Simulation summary

compound & symmetry & case & method & result \\
\hline
WMo2SnTe8 & - & sheet, uniaxial strain of +1.5% in the sheet plane, transverse to the shortest primitive vector & PBE+D3(BJ) & density of states within about 0.2 eV of the Fermi level 0.499 states/eV per atom; energy relative to the unstrained cell 1.445 meV/atom; uniaxial stress, positive in tension 1.815 N/m \\
PtNiAl2 & Pmn21 & ε_biax = -2% in the (100) plane & DFT (PBEsol) & density of states within about 0.2 eV of the Fermi level 0.338 states/eV per atom; energy relative to the unstrained cell 7.732 meV/atom; mean in-plane stress, positive in tension -4.746 GPa \\
SbFeCTe & Pmn21 & - & DFT (PBE) & density of states within about 0.2 eV of the Fermi level 0.638 states/eV per atom; largest spin moment on one atom 1.787 μB \\
PdPt3 & P4/mmm & on the lattice of PdNi3 & SCAN & density of states within about 0.2 eV of the Fermi level 1.013 states/eV per atom; mean Fermi velocity 5.419 10⁵ m/s \\